Relaxed structures from a DFT study of these cases:
- S on Si's site with added H near the interface of pseudomorphic Si0.75Ge0.25 on Si(001)
- S on Si's site near the interface of pseudomorphic Si0.75Ge0.25 on Si(001)

They can include metastable forms and reference structures, such as a clean host or a free molecule. Learned potentials proposed many of the starting structures, and made any amorphous part.

A periodic cell (Ge30HSSi209, charge +1), relaxed in HSE06:
241
Lattice="12.174 0 0 0 12.174 0 0 0 32.9198" pbc="T T T"
Si 7.909 0.604 0.677
Si 11.56 1.858 0.684
Si 3.034 3.034 0.705
Si 6.676 4.292 0.682
Ge 10.338 5.475 0.708
Si 1.825 6.684 0.7
Si 5.466 7.93 0.7
Ge 9.116 9.138 0.706
Ge 0.626 10.309 0.682
Si 4.265 11.569 0.71
Si 6.098 6.112 2.046
Ge 0.004 0.026 2.077
Si 3.649 1.217 2.075
Ge 7.302 2.446 2.075
Si 10.957 3.63 2.099
Si 2.396 4.849 2.053
Si 9.741 7.31 2.111
Si 1.218 8.475 2.096
Si 4.847 9.74 2.079
Si 8.458 10.983 2.075
Si 0.589 4.274 3.449
Ge 4.238 5.497 3.428
Si 7.901 6.71 3.428
Si 3.026 9.131 3.449
Si 1.851 0.611 3.46
Si 5.46 1.797 3.452
Si 9.153 3.025 3.474
Si 11.568 7.893 3.465
Si 6.659 10.355 3.451
Ge 10.29 11.574 3.481
Si 6.076 0.003 4.83
Ge 8.518 4.877 4.845
Si 12.159 6.073 4.843
Si 3.592 7.318 4.829
Si 7.279 8.516 4.777
Si 10.948 9.711 4.806
Si 2.447 10.964 4.804
Si 9.704 1.238 4.895
Ge 1.184 2.433 4.863
Ge 4.851 3.623 4.867
Si 7.872 0.63 6.224
Si 10.367 5.462 6.244
Si 1.799 6.681 6.207
Ge 5.462 7.882 6.191
Ge 9.117 9.078 6.19
Ge 0.586 10.377 6.194
Si 4.244 11.601 6.172
Si 11.51 1.827 6.278
Si 3.007 3.043 6.271
Si 6.692 4.244 6.252
Si 1.157 8.502 7.541
Si 12.15 0.023 7.64
Si 3.617 1.197 7.582
Si 7.285 2.433 7.613
Si 10.928 3.656 7.646
Si 2.395 4.872 7.604
Si 6.054 6.044 7.606
Si 9.708 7.247 7.605
Ge 4.867 9.783 7.588
Ge 8.519 10.959 7.62
Si 5.443 1.798 8.922
Si 7.882 6.643 8.946
Ge 2.946 9.173 8.936
Si 1.813 0.624 8.982
Si 9.089 3.035 9.012
Si 0.59 4.269 9
Si 4.231 5.433 8.958
Ge 11.53 7.921 8.996
Si 6.688 10.332 9.02
Si 10.354 11.575 9.025
Si 1.228 2.446 10.346
Si 4.796 3.574 10.295
Ge 3.56 7.286 10.316
Ge 6.109 0.021 10.377
Si 9.717 1.217 10.369
Si 8.466 4.881 10.366
Si 12.167 6.08 10.38
Ge 7.331 8.465 10.398
Si 10.938 9.766 10.413
Si 2.36 10.982 10.368
Si 6.614 4.159 11.637
Ge 11.576 1.795 11.746
Si 3.023 3.016 11.748
Si 5.391 7.888 11.687
Si 7.935 0.666 11.789
Ge 10.3 5.531 11.763
Si 1.779 6.671 11.786
Si 9.136 9.178 11.808
Si 0.599 10.343 11.771
Ge 4.228 11.53 11.758
S 5.389 5.808 12.608
Si 3.607 1.206 13.143
Si 2.358 4.822 13.125
Si 1.264 8.536 13.124
Si 7.301 2.492 13.165
Ge 10.925 3.655 13.173
Si 9.76 7.383 13.178
Ge 4.919 9.671 13.227
Si 8.536 11.009 13.164
Si 0.013 12.138 13.167
H 6.933 6.441 14.005
Si 1.83 0.571 14.525
Ge 5.464 1.813 14.528
Si 0.597 4.245 14.536
Si 4.145 5.432 14.506
Ge 11.612 7.977 14.539
Si 10.365 11.574 14.531
Si 9.088 3.106 14.564
Si 3.031 9.119 14.559
Si 6.776 10.361 14.579
Si 8.14 6.814 14.754
Ge 9.733 1.242 15.922
Ge 1.247 2.423 15.924
Si 4.935 3.696 15.904
Ge 0.054 6.084 15.945
Si 3.73 7.321 15.887
Si 10.979 9.803 15.947
Si 2.457 10.956 15.915
Si 6.108 12.157 15.938
Si 8.606 4.9 15.997
Si 7.404 8.613 16.018
Si 7.903 0.612 17.321
Si 11.581 1.841 17.332
Si 3.107 3.088 17.283
Si 6.741 4.305 17.295
Si 1.924 6.699 17.297
Si 5.538 7.938 17.283
Si 0.641 10.376 17.294
Si 4.276 11.568 17.283
Si 10.404 5.474 17.366
Si 9.205 9.198 17.366
Si 3.696 1.241 18.637
Si 1.267 8.538 18.638
Si 0.029 0.015 18.671
Si 7.321 2.461 18.655
Si 11.002 3.655 18.707
Si 2.485 4.882 18.672
Si 6.119 6.116 18.661
Si 9.782 7.327 18.681
Si 4.893 9.751 18.651
Si 8.557 11.001 18.708
Si 1.864 0.639 20.008
Si 5.505 1.844 20.019
Si 9.15 3.056 20.028
Si 0.658 4.275 20.038
Si 4.301 5.498 20.029
Si 7.945 6.719 20.025
Si 11.619 7.926 20.018
Si 3.074 9.149 20.018
Si 6.716 10.359 20.024
Si 10.386 11.597 20.048
Si 6.109 0.015 21.379
Si 9.766 1.242 21.398
Si 1.256 2.448 21.39
Si 4.899 3.667 21.384
Si 8.545 4.886 21.381
Si 0.037 6.103 21.386
Si 3.678 7.323 21.381
Si 7.326 8.537 21.386
Si 10.992 9.751 21.38
Si 2.465 10.981 21.37
Si 7.935 0.619 22.741
Si 11.595 1.85 22.745
Si 3.075 3.06 22.747
Si 6.722 4.273 22.742
Si 10.375 5.494 22.735
Si 1.856 6.713 22.745
Si 5.501 7.927 22.742
Si 9.159 9.142 22.736
Si 0.639 10.37 22.736
Si 4.284 11.583 22.738
Si 0.02 0.016 24.098
Si 3.674 1.23 24.101
Si 7.324 2.444 24.099
Si 10.979 3.671 24.102
Si 2.456 4.884 24.102
Si 6.106 6.098 24.099
Si 9.76 7.316 24.096
Si 1.239 8.541 24.097
Si 4.888 9.754 24.096
Si 8.543 10.966 24.098
Si 1.843 0.625 25.457
Si 5.498 1.836 25.458
Si 9.15 3.053 25.455
Si 0.628 4.279 25.46
Si 4.28 5.49 25.458
Si 7.933 6.705 25.454
Si 11.584 7.928 25.454
Si 3.062 9.146 25.456
Si 6.714 10.357 25.454
Si 10.366 11.579 25.456
Si 6.099 0.007 26.814
Si 9.752 1.228 26.817
Si 1.23 2.449 26.816
Si 4.882 3.66 26.814
Si 8.532 4.875 26.814
Si 0.012 6.102 26.817
Si 3.665 7.316 26.811
Si 7.319 8.529 26.811
Si 10.969 9.75 26.814
Si 2.448 10.97 26.813
Si 7.921 0.617 28.172
Si 11.578 1.839 28.175
Si 3.056 3.055 28.172
Si 6.704 4.266 28.173
Si 10.356 5.484 28.17
Si 1.839 6.709 28.171
Si 5.49 7.919 28.166
Si 9.141 9.141 28.172
Si 0.622 10.358 28.17
Si 4.27 11.576 28.174
Si 0.01 0.009 29.528
Si 3.657 1.228 29.533
Si 7.304 2.438 29.533
Si 10.961 3.661 29.537
Si 2.442 4.881 29.528
Si 6.084 6.09 29.527
Si 9.738 7.307 29.524
Si 1.227 8.533 29.53
Si 4.878 9.742 29.522
Si 8.526 10.966 29.531
Si 1.832 0.615 30.891
Si 5.477 1.834 30.899
Si 9.128 3.045 30.889
Si 0.62 4.27 30.887
Si 4.26 5.486 30.896
Si 7.905 6.703 30.88
Si 11.567 7.913 30.874
Si 3.058 9.131 30.887
Si 6.694 10.356 30.885
Si 10.355 11.579 30.882
Si 1.218 2.442 32.249
Si 8.491 4.87 32.231
Si 0.016 6.099 32.239
Si 7.271 8.519 32.236
Si 10.951 9.738 32.213
Si 2.474 10.964 32.235
Si 6.082 0.002 32.253
Si 9.74 1.222 32.253
Si 4.854 3.658 32.26
Si 3.648 7.308 32.263

A periodic cell (Ge30HSSi209, charge -1), relaxed in HSE06:
241
Lattice="12.174 0 0 0 12.174 0 0 0 32.9198" pbc="T T T"
Si 7.913 0.602 0.677
Si 11.564 1.856 0.684
Si 3.04 3.031 0.704
Si 6.68 4.289 0.683
Ge 10.342 5.474 0.71
Si 1.828 6.68 0.7
Si 5.47 7.928 0.7
Ge 9.119 9.137 0.707
Ge 0.63 10.307 0.682
Si 4.272 11.566 0.707
Si 6.103 6.109 2.047
Ge 0.011 0.024 2.077
Si 3.66 1.213 2.071
Ge 7.309 2.443 2.076
Si 10.964 3.628 2.099
Si 2.402 4.846 2.052
Si 9.746 7.308 2.113
Si 1.223 8.471 2.096
Si 4.852 9.738 2.08
Si 8.463 10.981 2.076
Si 0.598 4.271 3.447
Ge 4.245 5.493 3.43
Si 7.907 6.707 3.43
Si 3.032 9.126 3.45
Si 1.867 0.604 3.454
Si 5.468 1.793 3.454
Si 9.162 3.023 3.475
Si 11.575 7.89 3.467
Si 6.665 10.351 3.453
Ge 10.297 11.572 3.482
Si 6.086 0 4.831
Ge 8.527 4.874 4.849
Si 12.169 6.07 4.842
Si 3.601 7.315 4.831
Si 7.287 8.512 4.779
Si 10.958 9.71 4.808
Si 2.457 10.959 4.804
Si 9.715 1.237 4.896
Ge 1.202 2.425 4.854
Ge 4.862 3.619 4.87
Si 7.883 0.629 6.224
Si 10.381 5.456 6.244
Si 1.809 6.677 6.207
Ge 5.472 7.876 6.195
Ge 9.128 9.075 6.19
Ge 0.597 10.375 6.198
Si 4.252 11.595 6.172
Si 11.533 1.821 6.267
Si 3.017 3.039 6.271
Si 6.701 4.241 6.258
Si 1.169 8.499 7.543
Si 12.162 0.022 7.643
Si 3.628 1.193 7.581
Si 7.297 2.428 7.616
Si 10.954 3.643 7.63
Si 2.409 4.869 7.604
Si 6.066 6.04 7.615
Si 9.718 7.242 7.6
Ge 4.876 9.78 7.593
Ge 8.527 10.957 7.621
Si 5.452 1.795 8.928
Si 7.901 6.639 8.948
Ge 2.956 9.168 8.945
Si 1.825 0.626 8.988
Si 9.12 3.027 8.993
Si 0.604 4.267 8.998
Si 4.241 5.428 8.966
Ge 11.539 7.916 8.996
Si 6.7 10.325 9.025
Si 10.365 11.575 9.028
Si 4.82 3.57 10.296
Si 8.497 4.861 10.336
Ge 3.574 7.281 10.323
Ge 6.115 0.016 10.381
Si 9.723 1.217 10.37
Si 1.245 2.451 10.352
Si 0.007 6.076 10.382
Ge 7.332 8.457 10.401
Si 10.946 9.762 10.415
Si 2.37 10.981 10.373
Si 6.661 4.163 11.588
Ge 11.585 1.799 11.746
Si 5.409 7.854 11.689
Si 7.936 0.669 11.794
Si 3.041 3.028 11.752
Ge 10.306 5.529 11.754
Si 1.793 6.667 11.79
Si 9.142 9.174 11.803
Si 0.607 10.341 11.774
Ge 4.237 11.522 11.771
S 5.425 5.796 12.616
Si 3.613 1.211 13.148
Si 7.3 2.504 13.14
Si 2.377 4.828 13.142
Si 1.273 8.533 13.129
Ge 10.925 3.66 13.177
Si 9.759 7.378 13.17
Ge 4.926 9.644 13.22
Si 8.537 11.004 13.16
Si 0.015 12.137 13.165
H 6.934 6.461 13.983
Si 1.831 0.575 14.525
Ge 5.47 1.837 14.529
Si 0.61 4.248 14.531
Ge 11.609 7.978 14.534
Si 10.364 11.573 14.529
Si 9.075 3.11 14.556
Si 4.107 5.464 14.569
Si 3.037 9.118 14.569
Si 6.771 10.364 14.575
Si 8.136 6.823 14.747
Ge 9.725 1.247 15.916
Ge 1.245 2.425 15.922
Si 4.908 3.712 15.908
Ge 0.051 6.085 15.944
Si 3.692 7.326 15.922
Si 10.973 9.801 15.946
Si 2.449 10.957 15.915
Si 6.099 12.165 15.928
Si 8.59 4.904 15.988
Si 7.391 8.616 16.016
Si 7.894 0.616 17.316
Si 11.574 1.845 17.328
Si 3.103 3.083 17.285
Si 6.727 4.307 17.287
Si 1.898 6.717 17.32
Si 5.523 7.945 17.283
Si 0.632 10.379 17.297
Si 4.27 11.573 17.278
Si 10.39 5.479 17.357
Si 9.193 9.201 17.363
Si 3.682 1.238 18.644
Si 7.311 2.464 18.649
Si 4.88 9.756 18.65
Si 0.019 0.018 18.67
Si 10.99 3.66 18.7
Si 2.473 4.882 18.667
Si 6.108 6.118 18.657
Si 9.77 7.33 18.677
Si 1.236 8.546 18.659
Si 8.545 11.004 18.705
Si 1.852 0.638 20.013
Si 5.496 1.845 20.019
Si 9.139 3.059 20.024
Si 0.648 4.279 20.034
Si 4.29 5.501 20.026
Si 7.933 6.721 20.022
Si 11.593 7.937 20.031
Si 3.059 9.155 20.019
Si 6.704 10.363 20.023
Si 10.375 11.6 20.047
Si 6.101 0.018 21.379
Si 9.755 1.246 21.397
Si 1.244 2.451 21.388
Si 4.889 3.67 21.381
Si 8.535 4.889 21.379
Si 0.024 6.107 21.384
Si 3.667 7.326 21.377
Si 7.315 8.54 21.384
Si 10.971 9.758 21.39
Si 2.45 10.981 21.373
Si 7.927 0.622 22.742
Si 11.585 1.852 22.746
Si 3.065 3.062 22.743
Si 6.713 4.276 22.74
Si 10.365 5.495 22.735
Si 1.846 6.716 22.741
Si 5.491 7.93 22.74
Si 9.142 9.149 22.743
Si 0.626 10.37 22.738
Si 4.274 11.585 22.736
Si 0.011 0.018 24.098
Si 3.665 1.233 24.1
Si 7.316 2.447 24.098
Si 10.97 3.673 24.102
Si 2.448 4.886 24.099
Si 6.097 6.101 24.097
Si 9.751 7.317 24.095
Si 1.231 8.541 24.098
Si 4.88 9.756 24.095
Si 8.531 10.97 24.102
Si 1.836 0.626 25.456
Si 5.49 1.838 25.457
Si 9.142 3.055 25.455
Si 0.622 4.28 25.459
Si 4.273 5.491 25.456
Si 7.925 6.706 25.453
Si 11.576 7.928 25.453
Si 3.055 9.148 25.455
Si 6.703 10.36 25.457
Si 10.359 11.58 25.457
Si 6.092 0.01 26.816
Si 9.747 1.229 26.817
Si 1.225 2.451 26.815
Si 4.877 3.662 26.813
Si 8.526 4.877 26.814
Si 0.007 6.102 26.816
Si 3.66 7.318 26.81
Si 7.313 8.531 26.811
Si 10.965 9.751 26.813
Si 2.442 10.972 26.813
Si 7.917 0.617 28.172
Si 11.574 1.839 28.174
Si 3.053 3.055 28.172
Si 6.7 4.266 28.173
Si 10.352 5.484 28.17
Si 1.835 6.71 28.17
Si 5.487 7.919 28.166
Si 9.138 9.141 28.171
Si 0.618 10.359 28.17
Si 4.265 11.577 28.175
Si 0.009 0.009 29.528
Si 3.655 1.229 29.534
Si 7.302 2.438 29.533
Si 10.96 3.66 29.537
Si 2.441 4.881 29.528
Si 6.082 6.09 29.527
Si 9.737 7.307 29.523
Si 1.225 8.533 29.53
Si 4.876 9.742 29.521
Si 8.525 10.965 29.53
Si 1.831 0.615 30.892
Si 5.477 1.833 30.899
Si 9.128 3.044 30.889
Si 0.62 4.269 30.887
Si 4.26 5.485 30.897
Si 7.906 6.701 30.88
Si 11.567 7.911 30.874
Si 3.058 9.13 30.887
Si 6.695 10.354 30.883
Si 10.355 11.578 30.882
Si 8.493 4.869 32.232
Si 0.018 6.098 32.24
Si 7.273 8.518 32.235
Si 10.953 9.737 32.213
Si 2.476 10.964 32.235
Si 6.086 0 32.25
Si 9.743 1.221 32.254
Si 1.221 2.441 32.25
Si 4.857 3.656 32.26
Si 3.65 7.307 32.263

A periodic cell (Ge30HSSi209, charge -1), relaxed in HSE06:
241
Lattice="12.174 0 0 0 12.174 0 0 0 32.9198" pbc="T T T"
Si 7.917 0.588 0.679
Si 11.566 1.846 0.685
Si 3.039 3.021 0.704
Si 6.68 4.277 0.682
Ge 10.343 5.465 0.709
Si 1.829 6.671 0.698
Si 5.471 7.915 0.696
Ge 9.123 9.124 0.705
Ge 0.632 10.296 0.681
Si 4.274 11.553 0.705
Si 2.405 4.838 2.05
Si 6.107 6.098 2.045
Ge 0.016 0.013 2.077
Si 3.665 1.2 2.067
Ge 7.312 2.431 2.076
Si 10.97 3.619 2.099
Si 9.752 7.299 2.115
Si 1.229 8.46 2.096
Si 4.857 9.723 2.076
Si 8.472 10.966 2.078
Si 0.604 4.263 3.45
Ge 4.249 5.48 3.428
Si 7.912 6.695 3.426
Si 3.039 9.11 3.448
Si 6.672 10.333 3.447
Si 1.875 0.589 3.452
Si 5.472 1.777 3.453
Si 9.168 3.009 3.471
Si 11.584 7.878 3.47
Ge 10.31 11.55 3.487
Ge 1.222 2.416 4.848
Ge 8.537 4.863 4.842
Si 3.61 7.3 4.832
Si 7.296 8.499 4.778
Si 10.977 9.692 4.823
Si 2.465 10.941 4.801
Si 6.089 12.15 4.824
Si 9.723 1.22 4.886
Ge 4.87 3.607 4.866
Si 0.006 6.064 4.851
Si 7.889 0.602 6.208
Si 11.553 1.796 6.244
Si 6.713 4.229 6.249
Si 10.385 5.448 6.246
Si 1.825 6.664 6.219
Ge 5.482 7.86 6.194
Ge 9.137 9.058 6.193
Ge 0.629 10.345 6.218
Si 4.258 11.57 6.172
Si 3.033 3.029 6.277
Si 0.003 0.007 7.633
Si 3.64 1.17 7.573
Si 7.313 2.406 7.588
Si 10.991 3.62 7.599
Si 2.433 4.861 7.617
Si 6.085 6.026 7.611
Si 9.721 7.23 7.615
Si 1.217 8.475 7.583
Ge 4.886 9.756 7.597
Ge 8.534 10.94 7.621
Si 5.469 1.772 8.901
Si 9.17 2.971 8.931
Si 1.835 0.612 8.981
Si 0.618 4.251 8.993
Si 4.277 5.405 8.975
Si 7.907 6.605 8.968
Ge 11.555 7.899 8.998
Ge 3.017 9.123 9.012
Si 6.705 10.302 9.025
Si 10.383 11.548 9.016
Si 4.851 3.54 10.281
Si 8.543 4.769 10.266
Ge 6.123 0.002 10.368
Si 9.747 1.186 10.355
Si 1.262 2.446 10.355
Si 0.018 6.06 10.38
Ge 3.658 7.216 10.422
Ge 7.32 8.439 10.412
Si 10.954 9.744 10.412
Si 2.373 10.977 10.377
Si 6.755 4.008 11.529
Ge 11.597 1.793 11.742
Si 3.06 3.07 11.74
Ge 10.303 5.48 11.72
Si 7.974 0.577 11.774
Si 1.787 6.687 11.793
Si 5.427 7.995 11.82
Si 9.142 9.149 11.784
Si 0.601 10.343 11.773
Ge 4.199 11.644 11.754
H 6.342 5.176 12.318
Si 7.359 2.395 13.103
Si 2.495 4.899 13.122
Si 9.651 7.31 13.124
Si 1.213 8.53 13.13
Si 3.597 1.284 13.157
Ge 10.987 3.665 13.177
Ge 4.832 9.818 13.207
Si 8.537 10.948 13.16
Si 0.011 12.136 13.165
S 5.878 6.753 13.711
Si 1.824 0.591 14.523
Ge 5.49 1.852 14.512
Si 9.102 3.082 14.52
Si 0.693 4.284 14.525
Ge 11.506 7.947 14.519
Si 10.35 11.568 14.523
Si 4.18 5.56 14.649
Si 2.985 9.129 14.568
Si 6.729 10.387 14.567
Si 7.963 6.804 14.68
Si 6.084 0.011 15.936
Ge 9.716 1.241 15.916
Ge 1.236 2.437 15.924
Si 4.91 3.713 15.911
Si 8.495 4.879 15.912
Ge 0.012 6.087 15.934
Si 10.933 9.792 15.938
Si 2.422 10.969 15.919
Si 3.593 7.366 15.995
Si 7.329 8.615 15.995
Si 7.88 0.624 17.318
Si 11.556 1.857 17.322
Si 3.087 3.095 17.287
Si 6.701 4.295 17.306
Si 10.309 5.491 17.293
Si 5.473 7.952 17.297
Si 9.147 9.195 17.34
Si 0.596 10.384 17.289
Si 4.25 11.58 17.279
Si 1.813 6.738 17.364
Si 3.667 1.247 18.642
Si 12.168 0.026 18.663
Si 7.301 2.461 18.665
Si 10.941 3.681 18.667
Si 2.442 4.891 18.671
Si 6.085 6.124 18.659
Si 9.732 7.33 18.656
Si 1.196 8.572 18.682
Si 4.86 9.77 18.663
Si 8.516 11.001 18.699
Si 1.833 0.64 20.005
Si 5.479 1.846 20.023
Si 9.125 3.062 20.029
Si 0.606 4.282 20.017
Si 4.265 5.503 20.026
Si 7.911 6.722 20.021
Si 11.551 7.936 20.029
Si 3.038 9.162 20.026
Si 6.686 10.37 20.032
Si 10.351 11.598 20.039
Si 6.083 0.022 21.384
Si 9.74 1.243 21.393
Si 1.214 2.454 21.375
Si 4.869 3.671 21.38
Si 8.517 4.891 21.378
Si 0 6.107 21.379
Si 3.648 7.329 21.379
Si 7.298 8.542 21.384
Si 10.946 9.76 21.387
Si 2.434 10.99 21.377
Si 7.912 0.623 22.741
Si 11.569 1.846 22.744
Si 3.04 3.062 22.734
Si 6.696 4.275 22.738
Si 10.347 5.494 22.735
Si 1.826 6.713 22.738
Si 5.474 7.93 22.74
Si 9.124 9.148 22.744
Si 0.607 10.369 22.735
Si 4.257 11.587 22.741
Si 12.171 0.015 24.099
Si 3.647 1.236 24.097
Si 7.303 2.448 24.098
Si 10.956 3.67 24.099
Si 2.432 4.884 24.095
Si 6.084 6.1 24.096
Si 9.737 7.317 24.096
Si 1.216 8.54 24.094
Si 4.866 9.756 24.096
Si 8.517 10.972 24.103
Si 1.824 0.622 25.456
Si 5.476 1.837 25.454
Si 9.131 3.052 25.455
Si 0.609 4.275 25.456
Si 4.26 5.487 25.453
Si 7.913 6.703 25.454
Si 11.565 7.924 25.453
Si 3.042 9.143 25.453
Si 6.692 10.357 25.457
Si 10.347 11.576 25.458
Si 6.082 0.008 26.812
Si 9.738 1.226 26.817
Si 1.215 2.446 26.814
Si 4.868 3.659 26.811
Si 8.518 4.873 26.813
Si 12.172 6.097 26.814
Si 3.65 7.313 26.807
Si 7.304 8.527 26.811
Si 10.956 9.747 26.813
Si 2.433 10.967 26.811
Si 7.909 0.612 28.17
Si 11.566 1.834 28.174
Si 3.045 3.049 28.171
Si 6.692 4.26 28.171
Si 10.345 5.478 28.169
Si 1.828 6.702 28.169
Si 5.479 7.912 28.164
Si 9.13 9.135 28.17
Si 0.611 10.353 28.169
Si 4.258 11.57 28.173
Si 0.004 0.003 29.527
Si 3.651 1.222 29.532
Si 7.297 2.432 29.533
Si 10.954 3.654 29.537
Si 2.436 4.874 29.526
Si 6.077 6.084 29.526
Si 9.732 7.301 29.523
Si 1.221 8.526 29.527
Si 4.872 9.736 29.52
Si 8.52 10.96 29.53
Si 1.829 0.606 30.89
Si 5.475 1.824 30.899
Si 9.124 3.036 30.89
Si 0.616 4.26 30.887
Si 4.256 5.476 30.895
Si 7.902 6.692 30.879
Si 11.564 7.903 30.872
Si 3.055 9.121 30.884
Si 6.692 10.345 30.883
Si 10.352 11.571 30.881
Si 1.22 2.432 32.248
Si 8.492 4.861 32.232
Si 0.017 6.09 32.238
Si 7.274 8.508 32.234
Si 10.953 9.729 32.211
Si 2.476 10.955 32.233
Si 9.743 1.213 32.254
Si 4.856 3.648 32.259
Si 3.649 7.298 32.26
Si 6.088 12.164 32.251
